compound  system  method  remark  result
TiN(100) (clean surface)  bis(ethylcyclopentadienyl)ruthenium adsorbed on a full inhibitor layer of 1,2-ethanedithiol (bound by ethanedithiol → C2H5S2* + ½ H2; 3.4 per nm²), 1.78 nm² cell  r2SCAN+rVV10  the reference layer relaxed to a lower form  shortest distance from the molecule's H to an inhibitor's S 2.56 Å; height of the precursor's Ru above the undisturbed layer's top heavy atom 3.4 Å; net Bader charge of the adsorbed molecule -0.02 e
amorphous HfO2 with 6.7×10¹⁴ OH/cm²  reaction O-H* + acetone → O-(acetone·H)*, 1.19 nm² cell  optB88-vdW//r2SCAN+rVV10  r2SCAN+rVV10 missed its lab check on barriers; a lower path may exist; one patch of a glass that a learned potential made  activation barrier (from the adsorbed state) 0.99 eV; transition-state energy (relative to the separated reactants) -0.09 eV
bare C54-TiSi2(001)  reaction Ru(PhEt)(Et-chd) → Ru(PhEt)* + Et-chd* (with further changes of bonds; Ru(PhEt)(Et-chd) = (1-ethyl-1,4-cyclohexadiene)(ethylbenzene)ruthenium), 1.57 nm² cell, gas at 10 Pa  transition-state theory on optB88-vdW//r2SCAN+rVV10  r2SCAN+rVV10 missed its lab check on sticking probabilities; a by-product's leaving isn't counted; a higher saddle may lie on the way; crowded by its periodic images; other bonds change too; the adsorbed molecule has a nearly broken bond; the product can fall back, so it assumes a further step that takes 1 s; the saddle may be that of another motion; the slab has a lower form  log10 of the net rate per site in s⁻¹, ignoring competing reactions (150 °C) 0.6; log10 of the net rate per site in s⁻¹, ignoring competing reactions (250 °C) 0.4; log10 of the net rate per site in s⁻¹, ignoring competing reactions (350 °C) 0.3; log10 of the net rate per site in s⁻¹, ignoring competing reactions (450 °C) 0.2
Si(100)-(2×1), with one OH and one H on each dimer, and every OH on the same side of the row  HfCl4 adsorbed on a full inhibitor layer of (dimethylamino)trimethylsilane (bound by SiMe3(NMe2) + H* → SiC3H9* + C2H7N; 3.4 per nm²), less one molecule per cell,, 1.18 nm² cell, gas at 10 Pa  transition-state theory on HSE06-D3(BJ)//r2SCAN+rVV10  not checked against measurements; with estimated vibrations  log10 of the equilibrium fractional coverage by the intact molecule, ignoring reactions (250 °C) -3.2
clean (110) facet of Mo  MoF6 adsorbed on a full inhibitor layer of aniline (bound by aniline → C6H6N* + ½ H2; 2.6 per nm²), 1.54 nm² cell  transition-state theory on optB88-vdW//r2SCAN+rVV10  not checked against measurements; each molecule is taken to wait as the bound ion; the adsorbed precursor is ionized, so this holds only at about one per cell; with estimated vibrations  Arrhenius activation energy of molecular desorption (400 °C) 1.80 eV; log10 of the rate constant of molecular desorption in s⁻¹ (250 °C) -2.1; log10 of the rate constant of molecular desorption in s⁻¹ (400 °C) 1.8; log10 of the rate constant of molecular desorption in s⁻¹ (550 °C) 4.3
amorphous SiO2 with 4.1×10¹⁴ OH/cm²  reaction O-H* + AlH3(NMe3) → O-AlH2(NMe3)* + H2 (AlH3(NMe3) = trihydrido(trimethylamine)aluminium) at a full inhibitor layer of (dimethylamino)trimethylsilane (bound by SiMe3(NMe2) + H* → SiC3H9* + C2H7N; 2.8 per nm²), less one molecule per cell,, 1.45 nm² cell, gas at 10 Pa  transition-state theory on rev-vdW-DF2//r2SCAN+rVV10  not checked against measurements; one patch of a glass that a learned potential made; the slab has a lower form; with estimated vibrations  log10 of the net rate per site in s⁻¹, ignoring competing reactions (150 °C) -4.2; log10 of the net rate per site in s⁻¹, ignoring competing reactions (250 °C) -3.6; log10 of the net rate per site in s⁻¹, ignoring competing reactions (350 °C) -3.1
bare W(110)  reaction [C7H5O2]* + HfCl4 → Cl* + [C7H5O2]HfCl3* at a full inhibitor layer of benzoic acid (bound by PhCOOH → C7H5O2* + ½ H2; 2.0 per nm²), 1.48 nm² cell  rev-vdW-DF2//r2SCAN+rVV10  not checked against measurements  reaction energy (from the separated reactants to the adsorbed products) -0.44 eV
clean (111) facet of Pt  reaction Ru(tmm)(CO)3 → C7H5O3Ru* + H* (by C-H scission; Ru(tmm)(CO)3 = tricarbonyl(trimethylenemethane)ruthenium) at a full inhibitor layer of 3-hexyne (bound by hexyne → C6H9* + ½ H2; 3.0 per nm²), 1.67 nm² cell  r2SCAN+rVV10  not checked against measurements  reaction energy (from the separated reactants to the adsorbed products) 1.56 eV
clean (0001) facet of Ru  reaction Ru(EtCp)2 → C14H17Ru* + H* (by C-H scission; Ru(EtCp)2 = bis(ethylcyclopentadienyl)ruthenium) at a full inhibitor layer of (3-aminopropyl)triethoxysilane (bound by APTES → SiC9H22NO3* + ½ H2; 1.3 per nm²), 1.57 nm² cell, gas at 10 Pa  transition-state theory on optB88-vdW//r2SCAN+rVV10  not checked against measurements; the inhibitors move aside, over an unknown barrier; with estimated vibrations  Arrhenius activation energy of the reaction from the adsorbed state (250 °C) 0.65 eV; log10 of the rate constant of the reaction from the adsorbed state in s⁻¹ (250 °C) 6.5; log10 of the reverse rate constant in s⁻¹ (250 °C) 4.8; log10 of the reaction probability per collision (250 °C) -1.5
bare Ir(111)  tetrakis(dimethylamido)hafnium adsorbed on a full inhibitor layer of aniline (bound by aniline → aniline*; 1.3 per nm²), less one molecule per cell,, 1.59 nm² cell  transition-state theory on optB88-vdW//r2SCAN+rVV10  not checked against measurements; with estimated vibrations  Arrhenius activation energy of molecular desorption (250 °C) 2.51 eV; log10 of the rate constant of molecular desorption in s⁻¹ (150 °C) -5.4; log10 of the rate constant of molecular desorption in s⁻¹ (250 °C) 0.3; log10 of the rate constant of molecular desorption in s⁻¹ (350 °C) 4.2
F/NH-terminated amorphous Si3N4 (4.3 F nm⁻², 4.3 NH nm⁻²)  reaction F* + Hf(MeCp)2Me(OMe) → OMe* + Hf(MeCp)2MeF (Hf(MeCp)2Me(OMe) = methoxo(methyl)bis(methylcyclopentadienyl)hafnium), 1.16 nm² cell  optB88-vdW//r2SCAN+rVV10  r2SCAN+rVV10 missed its lab check on barriers; a higher saddle may lie on the way; its edge-sharing tetrahedra may be unusually reactive; one patch of a glass that a learned potential made; the slab has a lower form  activation barrier (from the adsorbed state) 1.04 eV; transition-state energy (relative to the separated reactants) -0.17 eV
clean (111) facet of Cu  dichlorodimethylsilane adsorbed, 0.88 nm² cell  r2SCAN+rVV10  -  shortest distance from the molecule's Cl to the surface's Cu 3.00 Å; net Bader charge of the adsorbed molecule -0.02 e